{"compound": "bare Ru(0001)", "system": "O atom (in ClMoO; bonded to Mo, and to Ru of the surface) of reacted MoOCl4 (split into ClMoO (on Ru) and 3 × Cl (on Ru)), coverage 0.99 per nm²", "method": "r2SCAN ΔSCF on r2SCAN+rVV10 geometries", "remark": "not checked against measurements; other products may be lower", "O 1s CLS vs. Mo-bonded O in gas-phase MoOCl4 (WF of the adsorbate-free surface added) [eV]": -4.30, "initial-state contribution to the oxygen 1s chemical shift from oxygen bonded to molybdenum in MoOCl4 vapour, corrected by adding the adsorbate-free substrate's work function [eV]": -1.61, "final-state effect on the O 1s core-electron binding energy shift from O bonded to Mo in gaseous MoOCl4, with energy scales aligned by adding the adsorbate-free surface's work function [eV]": -2.69}
{"compound": "reaction MoHCp2* → MoH(Cp)* + (Cp)* on Si-terminated Mo3Si(110)", "method": "harmonic transition-state theory on rev-vdW-DF2", "remark": "this method missed its lab check on barriers", "log10(k1/s⁻¹), forward step, T = 200 °C": 12.2, "log10(k1/s⁻¹), forward step, T = 300 °C": 12.2, "log10(k1/s⁻¹), forward step, T = 400 °C": 12.3, "log₁₀(k_−1/s⁻¹), reverse step, per site with θ = 1 for each reacting adsorbate, T = 300 °C": 0.8}
{"compound": "an O vacancy holding one H in amorphous In-Ga-Zn oxide (In:Ga:Zn = 3:2:1)", "system": "mean over sites", "method": "HISS", "remark": "a learned potential made the glass; not checked against measurements; leaves out levels buried in the valence band, so may be too shallow; some of its traps are shallow in r2SCAN, and may ionise in a larger cell", "occupied Kohn-Sham defect level with respect to the conduction band edge, charge -1 [eV]": -1.26}
{"compound": "gas-phase reaction Co(CO)2(NO)(py) → Co(CO)(NO)(py) + CO", "system": "py: pyridine", "method": "ωB97M-V//PBE0-D3(BJ)", "remark": "this method missed its lab check; the functionals disagree widely; spin-contaminated", "BDE_298 [kJ/mol]": 99.3, "ΔG (298 K, 1 bar) [kJ/mol]": 52, "ΔG (500 K, 1 bar) [kJ/mol]": 19, "ΔG (700 K, 1 bar) [kJ/mol]": -14}
{"compound": "monoclinic HfO2", "space_group": "No. 14", "system": "Al–H defect pair (Al_Hf–H_i), total magnetic moment 1 μB for q = -1 and 0 μB for q = -2, metastable configuration at q = -1", "method": "hybrid DFT (HSE06)", "remark": "one charge is never the lowest (negative U); it has rearranged away from the named sites; one vibration describes it poorly; the host also self-traps holes; such values missed their lab check", "0 K emission peak width (FWHM) for capture of a VBM hole by the -2 charge state [eV]": 0.55}
{"compound": "NH3 adsorbed on α-cristobalite SiO2(101) with 4.9 F per nm²", "system": "coverage 0.61 per nm², intact", "method": "HSE06-D3//r2SCAN+rVV10", "remark": "not checked against measurements", "E_ads (negative for stable adsorption) [eV]": -0.31}
{"compound": "lanthanum and niobium co-doped Hf0.5Zr0.5O2, antipolar orthorhombic phase (Pbca), at 12.5% and 12.5% of cation sites, respectively", "system": "unstressed, disorder represented by a single Hf12Zr12La4Nb4O64 quasirandom cell", "method": "HSE06 on r2SCAN+rVV10 geometries", "remark": "not checked against measurements", "theoretical energy gap (counting any defect levels) [eV]": 4.16}
{"compound": "an isolated pair of neutral F and Mg atoms", "system": "lowest electronic state found, relative to the separate atoms", "method": "scalar-relativistic r2SCAN", "remark": "not checked against measurements", "E_int at R = 1.5 Å [eV]": -3.742}
{"compound": "surface reaction H2O(ads) + O(ads) → 2 OH(ads) on Al/Sc-terminated Al3Sc(111)", "method": "harmonic transition-state theory on r2SCAN+rVV10//rev-vdW-DF2", "remark": "the same calculation in rev-vdW-DF2 missed its lab check on barriers", "log10 of the forward rate constant in site⁻¹ s⁻¹ at 200 °C and unit coverages": 7.7, "log10 of the forward rate constant in site⁻¹ s⁻¹ at 300 °C and unit coverages": 8.5, "log10 of the forward rate constant in site⁻¹ s⁻¹ at 400 °C and unit coverages": 9.0, "log₁₀(k_−1/s⁻¹), reverse step, per site with θ = 1 for each reacting adsorbate, T = 300 °C": 8.6}
{"compound": "tetragonal (P42/nmc) HfO2 with uncompensated vacancies on 3.12% of the O sites", "system": "clamped to the polar phase's (111) plane at -2% biaxial strain, in its own lowest orientation, Hf32O62 cell", "method": "DFT (LDA)", "remark": "the same calculation in r2SCAN+rVV10 missed its lab check; the tetragonal cell is distorted, and is tetragonal only on average", "energy relative to the polar orthorhombic Pca2_1 film [meV per formula unit]": 32.1}
{"compound": "reaction iPr-amd* → CH3CH(CH3)NCCH3* + CH3CH(CH3)N* on Al-terminated θ-CuAl2(001)", "system": "iPr-amd: N,N'-diisopropylacetamidinate", "method": "optB88-vdW//rev-vdW-DF2", "remark": "the same calculation in rev-vdW-DF2 missed its lab check", "activation barrier relative to the adsorbed reactant [eV]": 0.30}
{"compound": "bare wurtzite ZnO(10-10)", "system": "ligand transfer O* + Hhfac → O-H* + hfac*, which hands hfac to a top Zn atom (originally bonded to 3 O), 1.34 nm² cell", "method": "HSE06-D3(BJ)//r2SCAN+rVV10", "remark": "not checked against measurements; a higher saddle may lie on the way; a lower path may exist; the saddle covers only a later part of the step; the saddle covers only part of the step; the saddle may be that of another motion", "Ea,rev [eV]": 0.14}
{"compound": "non-crystalline Ga-Zn oxide of metal composition Ga:Zn = 1:2", "system": "Zn atom (neighbours O at 1.92, 1.97 and 1.98 Å; nearest metal Ga at 2.86 Å; 1.73 Å from the defect) at an O vacancy (charge +1; the missing O was bonded to 2 Ga and 2 Zn; nearest metals Zn at 1.7 Å, Ga at 1.8 Å, Ga at 2.2 Å, Zn at 2.9 Å and Ga at 3.6 Å)", "method": "HSE06 on r2SCAN geometries", "remark": "a learned potential made the glass; this form is never the stable one in HSE06", "Ns↑ − Ns↓ in the atom's PAW sphere [electrons]": 0.029, "spin-up minus spin-down p occupancy of the atom's PAW sphere [electrons]": 0.036, "d spin density integrated over the atom's PAW sphere [electrons]": 0.016}
{"compound": "gas-phase ion-pair formation e⁻ + Mo(C4H6)(CO)3 → Mo(CO)3⁻ + 1,3-C4H6⁺ + e⁻", "system": "ligand: butadiene", "method": "ωB97M-V//ωB97X-D3(BJ)", "remark": "not checked against measurements", "reaction threshold energy from thermochemistry at 0 K [eV]": 10.01}
{"compound": "gaseous Fe(C2H4)(CO)3", "system": "name: tricarbonyl(ethylene)iron", "method": "B2GP-PLYP-D3(BJ)//ωB97X-D3(BJ)", "remark": "a ground state's spin is unsure; spin-contaminated", "electronic energy of the singlet state with respect to the triplet state [eV]": -1.22}
{"compound": "a-InGaZnO4 (cooling rate 270 K/ps)", "system": "In atom (bonded to 5 O; 3.78 Å from the defect) at an O vacancy holding two H (charge +2; as one H on metal and a hydroxyl; the missing O was bonded to 1 In, 1 Ga and 2 Zn; nearest metals Ga at 1.8 Å, Zn at 2.1 Å, In at 2.3 Å, Zn at 2.5 Å and Zn at 3.3 Å)", "method": "DFT (r2SCAN)", "remark": "not checked against measurements; a learned potential made the glass; without the cell's charged background, about 0.2 eV higher per unit of positive charge; with the core hole its sign may differ", "In 1s binding energy shift in the initial-state approximation, relative to the In mean in the pristine film [eV]": 0.23, "initial-state contribution to the In 1s binding energy shift, referenced to the same atom with no defect present [eV]": -0.02}
{"compound": "Ce-doped tetragonal ZrO2 (P42/nmc) with 12.5% of the cation sites substituted", "system": "εxx = εyy = +2% referred to the polar phase's (001) plane, this phase's own lowest-energy orientation, one SQS realization, Zr28Ce4O64", "method": "DFT (LDA)", "remark": "the same calculation in r2SCAN+rVV10 missed its lab check; the tetragonal cell is distorted, and is tetragonal only on average", "one third of the trace of the static dielectric tensor at fixed strain": 20.5, "out-of-plane static dielectric constant (constant strain, c axis in plane)": 21.8, "minimum principal static dielectric constant (clamped, constant strain)": 17.1, "intermediate principal value of the clamped static dielectric tensor": 22.0, "largest principal static dielectric constant at fixed strain": 22.3}
{"compound": "Ru(acac)(CO) adsorbed on Ru/Si-terminated CsCl-type RuSi(110)", "system": "acac: acetylacetonate", "method": "rev-vdW-DF2", "remark": "this method missed its lab check", "formation energy (reference phases: Ru(s), CH4(g), H2O(g), H2(g)) [eV]": 6.16}
{"compound": "AlH2F adsorbed on the Al/Ni termination of NiAl(110)", "method": "RPBE//rev-vdW-DF2", "remark": "the same calculation in rev-vdW-DF2 missed its lab check", "adsorption energy (negative values indicate binding) [eV]": -1.41, "formation energy E_f with respect to solid aluminum and gaseous HF and H2 [eV]": -1.83}
{"compound": "gaseous BMeBr2", "system": "name: dibromo(methyl)borane", "method": "ωB97M-V without VV10//ωB97X-D3(BJ)", "remark": "not checked against measurements", "isotropic static electronic polarizability [Å³]": 10.4}
{"compound": "amorphous Al2O3 with a surface OH density of 7.2 nm⁻²", "system": "Cl atom (bonded to Si; Cl-Si 2.18 Å; one of 2 alike) of intact adsorbed SiCl4, 0.90 nm⁻² coverage", "method": "HSE06 ΔSCF on r2SCAN+rVV10 geometries", "remark": "its lab check passed, but had no case like this; one small patch, and a learned potential made the glass; the surface is metastable, as it has a lower form; a bond of the surface opens", "binding energy Eb of the chlorine 2p3/2 level with respect to the vacuum level of the surface without adsorbates (calibrated to one measured line) [eV]": 203.97}
{"compound": "As2Pd2Sr", "space_group": "No. 139", "system": "r2SCAN-relaxed structure", "method": "DFT (r2SCAN)", "a-axis ρ₀λ figure of merit in the constant-mean-free-path approximation [×10⁻¹⁶ Ω m²]": 17.7, "ρ₀λ product along c (constant mean free path approximation) [×10⁻¹⁶ Ω m²]": 11.1, "ρ×λ figure of merit (constant mean free path, from the isotropic average of the conductivity tensor) [×10⁻¹⁶ Ω m²]": 14.8}
{"compound": "dissociative electron capture by gaseous Sn(OH)3 to form the Sn(OH)2⁻ anion and neutral OH", "method": "ωB97M-V//ωB97X-D3(BJ)", "remark": "not checked against measurements", "reaction threshold energy from thermochemistry at 0 K [eV]": 1.25}
{"compound": "Ti + Lu system (two neutral atoms in free space)", "system": "lowest-lying state found, measured from the free-atom dissociation limit", "method": "scalar-relativistic LDA", "remark": "not checked against measurements", "E_int at R = 0.7 Å [eV]": 604.0, "E_int at R = 0.8 Å [eV]": 348.9, "E_int at R = 0.9 Å [eV]": 204.9, "E_int at R = 1 Å [eV]": 123.5, "E_int at R = 1.1 Å [eV]": 75.89, "E_int at R = 1.2 Å [eV]": 46.92}